According to r²SCAN, Mn3GaH [P4mm, #99] has a root mean square Fermi velocity of 2.12 10⁵ m/s and a squared plasma energy (ħω_p)² of the majority spin channel less that of the minority channel of 0.0 eV².
At the r²SCAN level, Y5In3 [P63/mcm, #193] shows a root mean square Fermi velocity of 1.54 10⁵ m/s.
According to r²SCAN, LuIrSi [Pnma] has a root mean square Fermi velocity of 3.73 10⁵ m/s and an intermediate plasma frequency ωp normalized to the smallest ωp of 1.3.
According to r²SCAN, VCoB2 [Pnma, #62] has a root mean square Fermi velocity of 1.57 10⁵ m/s.
According to r²SCAN, Li2PtGa [F-43m, #216] has a root mean square Fermi velocity of 9.56 10⁵ m/s.
According to r²SCAN, TiB12 [Fm-3m, #225] has a root mean square Fermi velocity of 8.57 10⁵ m/s.
At the r²SCAN level, NaCl-type lanthanum monoxide shows a root mean square Fermi velocity of 7.60 10⁵ m/s.
At the r²SCAN level, parkerite-type Ni3Bi2Se2 shows a root mean square Fermi velocity of 5.50 10⁵ m/s and an intermediate plasma frequency ωp normalized to the smallest ωp of 1.2.